| crystal | system | theory | remark | ⁵¹V quadrupolar coupling constant [MHz] |
|---|---|---|---|---|
| 4H-carborundum | vanadium replacing Si next to Sc replacing Si, 4H polytype, charge +1, spin 1/2, on the quasi-cubic site of Si and the quasi-cubic site of Si, about C1 symmetry, nucleus: V with 4 C at 1.83 to 1.93 Å, part of the defect, 5.13 Å from the atom with the most spin | DD-PBE0 on HSE06 geometries | not checked against measurements | 3.85 |
| beta-trisilicon tetranitride | vanadium replacing Si, charge -2, spin 3/2, about Cs symmetry, nucleus: V with 4 N at 1.98 to 2.00 Å, part of the defect and with the most spin | PBEsol on HSE06 geometries | not checked against measurements | 8.91 |
| monoclinic hafnium dioxide | vanadium replacing Hf, charge -2, spin 3/2, about C1 symmetry, nucleus: V with 6 O at 2.04 to 2.29 Å, part of the defect and with the most spin | DD-PBE0 on HSE06 geometries | not checked against measurements | 0.82 |